First-principles data

## Na₃AlP₂ [C2/c]
GLLB-SC results
remark: doubtful
directional harmonic mean hole mass ⟨1/mh*⟩⁻¹: 1.034 m_e

## Ga₄Te₃Se [P3m1], uniaxial strain ∥ [0001]: +3%
r2SCAN+D3(BJ) results
directional harmonic mean hole mass ⟨1/mh*⟩⁻¹: 0.333 m_e

## WMoS₄ [Pm], +1% biaxial strain in (001), no Poisson relaxation
LDA results
directional harmonic mean hole mass ⟨1/mh*⟩⁻¹: 0.625 m_e

## Al₃B₅N₈ [Cm], uniaxial strain ∥ [100]: +2%
optB88-vdW results
remark: doubtful
directional harmonic mean hole mass ⟨1/mh*⟩⁻¹: 0.801 m_e

## Zr2TiGeO8 [Cm], at 10 GPa
LAK results
remark: doubtful
directional harmonic mean hole mass ⟨1/mh*⟩⁻¹: 7.339 m_e

## TaVO₅ [P2₁/m], uniaxial strain ∥ [100]: +1%
PBEsol results
directional harmonic mean hole mass ⟨1/mh*⟩⁻¹: 2.432 m_e
energy difference ΔE with respect to the unstrained lattice: 0.647 meV per atom
uniaxial stress (tension positive): 1.822 GPa

## GeSi₅C₆ [P31m], biaxially strained by +1% in the (10-10) plane
GFN1-xTB (tight binding) results
directional harmonic mean hole mass ⟨1/mh*⟩⁻¹: 0.983 m_e
energy difference ΔE with respect to the unstrained lattice: 3.138 meV per atom
average of the two in-plane principal stresses (tension taken as positive): 4.346 GPa

## InGaSSe, sheet, in-plane strain: -1%, biaxial
PBEsol results
remark: doubtful
directional harmonic mean hole mass ⟨1/mh*⟩⁻¹: 0.384 m_e

## AlBiFe2O6 [R3], +1.5% uniaxial strain along [0001]
SCAN results
directional harmonic mean hole mass ⟨1/mh*⟩⁻¹: 1.471 m_e
maximum local spin moment: 3.967 Bohr magnetons

## H₂SeO₄ [P2₁2₁2₁], uniaxial strain ∥ [010]: -0.5%
r2SCAN+D3(BJ) results
remark: doubtful
directional harmonic mean hole mass ⟨1/mh*⟩⁻¹: 4.742 m_e

## Ga₅P₂As₃ [R3m], -4.5% biaxial strain in (0001), no Poisson relaxation
PBE results
directional harmonic mean hole mass ⟨1/mh*⟩⁻¹: 0.153 m_e
energy difference ΔE with respect to the unstrained lattice: 54.57 meV per atom
average of the two in-plane principal stresses (tension taken as positive): -9.531 GPa

## cubic barium titanium oxide [Pm-3m], biaxially strained by +2.4% in the (001) plane
PBEsol results
remark: doubtful
directional harmonic mean hole mass ⟨1/mh*⟩⁻¹: 1.178 m_e

## TiGe3C4 [P3m1]
PBE results
directional harmonic mean hole mass ⟨1/mh*⟩⁻¹: 0.545 m_e

## LiAlF4 [R-3m]
LDA results
directional harmonic mean hole mass ⟨1/mh*⟩⁻¹: 2.388 m_e

## Ge₄SSe₃ [Pm], uniaxial strain ∥ [010]: -1%
rev-vdW-DF2 results
remark: doubtful
directional harmonic mean hole mass ⟨1/mh*⟩⁻¹: 0.487 m_e

## Na₂HgI₄ [I-4], biaxially strained by -2% in the (001) plane
PBE results
directional harmonic mean hole mass ⟨1/mh*⟩⁻¹: 1.006 m_e

## Sc₂In₂BN₅ [R3m]
PBEsol results
directional harmonic mean hole mass ⟨1/mh*⟩⁻¹: 0.688 m_e

## gold monobromide [I4₁/amd], at 4 GPa
r2SCAN results
directional harmonic mean hole mass ⟨1/mh*⟩⁻¹: 0.364 m_e

## Sc₃Al₂BN₆ [P3m1]
AM05 results
directional harmonic mean hole mass ⟨1/mh*⟩⁻¹: 1.798 m_e

## Janus SnSSe
LDA results
directional harmonic mean hole mass ⟨1/mh*⟩⁻¹: 0.588 m_e

## Cs₄HfSnI₁₂ [R-3m]
MS2 results
directional harmonic mean hole mass ⟨1/mh*⟩⁻¹: 1.085 m_e

## In₂TeSe [Cm]
PBE+D3(BJ) results
remark: doubtful: the gap is so narrow that the bands may be inverted
directional harmonic mean hole mass ⟨1/mh*⟩⁻¹: 0.086 m_e

## TiSi₃O₈ [C2/m], lattice parameters set to GeSi₃O₈ values
GLLB-SC results
directional harmonic mean hole mass ⟨1/mh*⟩⁻¹: 1.392 m_e

## SnZnSi₂O₆ [C2/c]
PBEsol results
remark: doubtful
directional harmonic mean hole mass ⟨1/mh*⟩⁻¹: 3.423 m_e